First-principles data

Cl occupying the oxygen site in a-InGaZnO<sub>4</sub> cooled from the melt at 3 K/ps, O site originally coordinated by three Ga atoms at 1.89, 1.89 and 1.92 Å; HSE06 (remark: a learned potential made the glass; not checked against measurements; one site in one model; includes a lasting rearrangement of the glass); reaction energy of filling the O vacancy (negative if favourable) (from ½Cl2, charge 0 when empty and +1 when filled, Fermi level at the conduction band minimum) -2.05 eV; reaction energy of filling the O vacancy (negative if favourable) (from ½Cl2, charge +2 when empty and +1 when filled, Fermi level at the conduction band minimum) -0.46 eV